ZnGeAs2 [P-4m2] by HSE06 -> electronic DOS in a window of about ±0.4 eV centered on the Fermi energy 0.023 states/eV per atom
Sn2TiO4 [P4_2/mbc], Sn-site Pt, 1 out of 8 by LDA (remark: doubtful: it includes the strain energy of another functional's geometry) -> substitution energy 4.55 eV
Ta2Ir2AlSb [I-42d] by PBEsol -> bulk modulus 199 GPa
Y5Si3 [P6_3/mcm] by LDA -> electronic DOS in a window of about ±0.4 eV centered on the Fermi energy 0.685 states/eV per atom
BaCoGa4 [Pmma], neutral Ga-on-Co antisite defect, pure-element reservoirs, 24-atom supercell by r²SCAN -> E_f 0.51 eV
YAuSi [Pnma] by r²SCAN (remark: doubtful: it includes the strain energy of another functional's geometry) -> formation energy per atom -0.88 eV per atom
Nb8Sn [I4/mmm], (100) surface, slab thickness = 9.8 Å by PBEsol -> electron work function 3.94 eV
TaV2Pt [Ama2] by PBEsol -> electronic DOS in a window of about ±0.4 eV centered on the Fermi energy 1.200 states/eV per atom, ΔH_mix relative to V3Pt (Pm-3n) and Ta3Pt (Pm-3n) 26.10 meV/atom